| Crystal | Space group | Theory | Result |
|---|---|---|---|
| Pr2Fe12P7 | P3 | r2SCAN meta-GGA | ⟨q_Bader⟩(Pr) 1.49 e; ⟨q_Bader⟩(Fe) 0.39 e; ⟨q_Bader⟩(P) -1.09 e |
| NiNbO4 | P2/c | r²SCAN+U | net magnetic moment μ 0.17 μB/atom |
| Ba2RuRhGa6 | Immm | r2SCAN meta-GGA | ρλ product along the least favorable axis 49.9 ×10⁻¹⁶ Ω m² |
| HfCu2 | I4/mmm | r2SCAN meta-GGA | ⟨q_Bader⟩(Hf) 1.38 e; ⟨q_Bader⟩(Cu) -0.69 e |
| CeBr3 | P63/m | r²SCAN+U | ⟨V_Bader⟩(Ce) 20.2 Å3; ⟨V_Bader⟩(Br) 33.3 Å3 |
| MgFeGe2O6 | P21/c | r²SCAN+U | ⟨q_Bader⟩(Mg) 1.77 e; ⟨q_Bader⟩(Fe) 1.51 e; ⟨q_Bader⟩(Ge) 2.46 e; ⟨q_Bader⟩(O) -1.37 e |
| Y2FeRu3 | R-3m | r2SCAN meta-GGA | V_zz at the Y nucleus 0.26 ×10²¹ V/m²; asymmetry parameter η of the Y EFG tensor 0.00; V_zz at the Fe nucleus -3.05 ×10²¹ V/m²; asymmetry parameter η of the Fe EFG tensor 0.00; V_zz at the Ru nucleus 3.41 ×10²¹ V/m²; asymmetry parameter η of the Ru EFG tensor 0.63 |
| ZrRh | Cmcm | r2SCAN meta-GGA | imaginary part of the dielectric constant due to interband transitions at 0.5 eV 40; imaginary part of the dielectric constant due to interband transitions at 0.75 eV 41; imaginary part of the dielectric constant due to interband transitions at 1 eV 37; imaginary part of the dielectric constant due to interband transitions at 1.25 eV 31; imaginary part of the dielectric constant due to interband transitions at 1.5 eV 28; imaginary part of the dielectric constant due to interband transitions at 2 eV 20 |
| MgTiCoNi | F-43m | r2SCAN meta-GGA | ⟨V_Bader⟩(Mg) 5.0 Å3; ⟨V_Bader⟩(Ti) 10.5 Å3; ⟨V_Bader⟩(Co) 18.7 Å3; ⟨V_Bader⟩(Ni) 19.2 Å3 |
| La3Mg5Ag2 | P4/mbm | r2SCAN meta-GGA | Mg–Ag nearest-neighbor distance 2.86 Å; La–Ag nearest-neighbor distance 3.17 Å; La–Mg nearest-neighbor distance 3.39 Å |
| CaCu3Rh4O12 | Im-3 | r2SCAN meta-GGA | calculated total gap width in the non-metallic spin channel 0.31 eV |
| FeCo3 | Pmma | r2SCAN meta-GGA | saturation magnetic polarisation J_s 2.24 T; spin polarization ratio at the Fermi level -65 % |
| Tl2PuBr2Cl4 | C2/m | r²SCAN+rVV10 | N_V (300 K) 2.7e+20 cm⁻³; energy offset ΔE to the next same-spin valence band 0.00 eV; energy separation between the spin-up and spin-down valence-band maxima 0.37 eV |
| C8H9NO6 | Pc | r²SCAN+rVV10 | H–O nearest-neighbor distance 0.98 Å; H–N nearest-neighbor distance 1.04 Å; C–H nearest-neighbor distance 1.08 Å; C–O nearest-neighbor distance 1.22 Å |
| MnCoIr6 | P4/mmm | r2SCAN meta-GGA | mean ε2 over 800–2500 nm (interband only, no Drude term) 83 |
| BaCoAl6 | P4/mmm | r2SCAN meta-GGA | imaginary part of the dielectric constant due to interband transitions at 3 eV 16; imaginary part of the dielectric constant due to interband transitions at 5 eV 6.8 |
| LaZr2F11 | Ibam | r²SCAN shifted to the HSE06 gap | direct absorption onset at α = 1 μm⁻¹ 8.63 eV; calculated absorption edge offset above E_g 0.32 eV; direct absorption onset at α = 10 μm⁻¹ 8.93 eV; absorption coefficient at 589 nm from direct transitions 0.00 per μm; photovoltaic efficiency limit of a 0.5 μm film from direct optical transitions 0.0 % |
| La2Pt4As3P | P-4m2 | r2SCAN meta-GGA | ⟨V_Bader⟩(La) 20.9 Å3; ⟨V_Bader⟩(Pt) 21.0 Å3; ⟨V_Bader⟩(As) 17.3 Å3; ⟨V_Bader⟩(P) 16.3 Å3 |
| RhSbBr6 | C2 | r²SCAN+rVV10 | electron effective mass at 8° from [101] 0.78 m₀; b-axis electron effective mass 3.0 m₀; electron effective mass at 7° from [10−1] 5.3 m₀ |
| β′-arsenic(III) telluride | - | r²SCAN+rVV10 | ⟨q_Bader⟩(As) 0.19 e; ⟨q_Bader⟩(Te) -0.13 e |
| K3GaSe3 | P21/c | r²SCAN+rVV10 shifted to the HSE06 gap | direct absorption onset at α = 1 μm⁻¹ 3.40 eV; calculated absorption edge offset above E_g 0.14 eV; direct absorption onset at α = 10 μm⁻¹ 3.82 eV; absorption coefficient at 589 nm from direct transitions 0.00 per μm; photovoltaic efficiency limit of a 0.5 μm film from direct optical transitions 1.6 % |
| CrAs | P63/mmc | r2SCAN meta-GGA | number of 3d electrons per chromium atom in filled states 4.9; DOS-weighted average of E − E_F over occupied Cr 3d states -2.88 eV; number of 4s electrons per arsenic atom in filled states 1.6; DOS-weighted average of E − E_F over occupied As 4s states -11.76 eV; number of 4p electrons per arsenic atom in filled states 3.8; DOS-weighted average of E − E_F over occupied As 4p states -3.83 eV |
| C14H18Cl3NO2S | P21 | r²SCAN+rVV10 | electron effective mass at 12° from the c axis 14 m₀; b-axis electron effective mass 24 m₀; effective mass of conduction electrons along a direction inclined 12° to the reciprocal lattice vector a* 33 m₀ |
| Ca3Si2P4 | P21/c | HSE06 hybrid DFT | calculated smallest direct band-gap energy E_g,dir 1.53 eV; calculated electronic band gap E_g with SOC included 1.53 eV |